First-principles data

compound  space group  case  method  remark  result
ordered Sn0.5Ge0.5S0.5Se1.5  P21/m, #11  two-dimensional crystal, 1 ML  HSE06+D3  -  mean nearest-neighbour distance 2.524 Å; vertical height h between the lowest and highest atoms 3.256 Å; cell parameter a 3.659 Å; cell parameter along the b axis 12.62 Å
ordered Ag2Al0.5Ga0.5BS4  C2, #5  -  r²SCAN  -  me* 0.24 m₀
PH4Br  P4/nmm  neutral Br vacancy, 48-atom cell, from the pure elements  HSE06+D3(BJ)  doubtful: it includes the strain energy of another functional's geometry  formation energy E_f 4.34 eV
La2Ir4GeAs3  P-4m2, #115  Ga on the Ge site (Ga_Ge), 1 of 4 replaced  TASK  -  D(E) averaged from about 0.4 eV below to about 0.4 eV above EF 0.480 states/eV per atom
Pt2Cu3  P42/m  (110) surface, 8.2 Å film  HISS  -  D(E) averaged from about 0.2 eV below to about 0.2 eV above EF 0.365 states/eV per atom
Sc2ZrNiAu2Al3  -  film, in (010) orientation,, thickness ≈ 12 Å, indexed as {10-10} in the underlying hexagonal cell, Hg substituted for the outermost Au  HSE12s  -  D(E) averaged from about 0.2 eV below to about 0.2 eV above EF 0.441 states/eV per atom
praseodymium tetraboride (PrB4)  P4/mbm, #127  -  HSE06  -  theoretical band gap 0.00 eV
Ta4GaP  P4/mcc, #124  Al on the Ga site (Al_Ga), 1 of 4 replaced  GGA-PBEsol  -  D(E) averaged from about 0.4 eV below to about 0.4 eV above EF 0.542 states/eV per atom
3R-silver indium oxide  -  Fe on the In site (Fe_In), 1 of 7 replaced  HSE06  doubtful: it includes the strain energy of another functional's geometry  substitution energy 1.58 eV
FeRh4  I4/mmm, #139  -  GGA-PBEsol  not the ground state  D(E) averaged from about 0.2 eV below to about 0.2 eV above EF 1.321 states/eV per atom; spin polarization near the Fermi level 3.90 %; maximum atom-resolved spin moment 2.450 μB
BaPtNiAl5  Imm2, #44  (100)-oriented surface, 8.2 Å thick layer  SevenNet-0 (machine-learned potential)  -  surface formation energy 0.84 J/m^2
Hg2MgZnSe4  I-4  -  PET-OMat-S (machine-learned potential)  -  G_VRH 17.39 GPa; VRH Young's modulus 46.21 GPa; frequency of the highest optical mode at Γ in the computed cell 272.9 1/cm; mixing enthalpy with respect to I-42d HgZnSe2 and I-42d HgMgSe2 2.174 meV/atom; isotropic Poisson ratio (VRH) 0.329; vL (polycrystal) 3.367 km s⁻¹
Y8CP3S4  R-3m, #166  neutral vacancy on the Y sublattice (V_Y) (next to 3 P and 3 S), 32-atom cell, chemical potentials of the pure elements  OFR2  doubtful: it includes the strain energy of another functional's geometry  formation energy E_f 3.43 eV
trimolybdenum phosphide (Mo3P)  C2, #5  -  BEEF-vdW  -  D(E) averaged from about 0.4 eV below to about 0.4 eV above EF 0.714 states/eV per atom
Ba3Cu4Sb4  C2/m, #12  -  r²SCAN  -  ΔEf -0.68 eV per atom
TiPt4Au4  Cm, #8  -  r²SCAN  -  D(E) averaged from about 0.4 eV below to about 0.4 eV above EF 0.375 states/eV per atom; mixing enthalpy with respect to I4/mmm TiPt8 and I4/mmm TiAu8 -16.61 meV/atom
ScPt6Al  P4/mmm, #123  Ga on the Pt site (Ga_Pt) (next to 4 Al and 8 Pt), 1 of 24 replaced  PET-OMAD-S (machine-learned potential)  -  substitution energy -0.76 eV
Al6P2AsSb3  P3m1, #156  Se on the Sb site (Se_Sb) (site 1 of 3), 1 of 12 replaced  rSCAN  doubtful: it includes the strain energy of another functional's geometry  substitution energy -0.50 eV
V  Im-3m  Ti substituting for V, 1 in 32  r²SCAN  -  substitution energy 0.34 eV
ordered Rb0.5Li0.5Br  Immm, #71  (100)-oriented surface, 10.7 Å thick layer  HSE12s  -  IP 6.79 eV
K2Al2O3F2  C2/m  S substituting for O (4-fold site), 1 in 12  HSE03  -  theoretical widest DOS gap near the Fermi level EF 4.941 eV; theoretical ε(lowest unoccupied) − ε(highest occupied) 4.941 eV
Sc3Pt4In  R-3m, #166  -  HSE12s  -  theoretical band gap 0.00 eV
Ba2ZrFeO6  I4/mmm  neutral N interstitial, 30-atom cell  GGA-PBEsol  doubtful: the cell isn't fully relaxed  D(E) averaged from about 0.4 eV below to about 0.4 eV above EF 0.330 states/eV per atom; spin polarization near the Fermi level -55.06 %; M_tot per cell 8.181 μB; maximum atom-resolved spin moment 3.450 μB
ZrSn2S2Se4  P3m1, #156  Bi on the Sn site (Bi_Sn) (next to 3 S and 3 Se), 1 of 8 replaced  rev-vdW-DF2  doubtful: the moment doesn't fit the electron count, so bands are partly filled on this k-mesh  M_tot per cell 0.544 μB; maximum atom-resolved spin moment 0.046 μB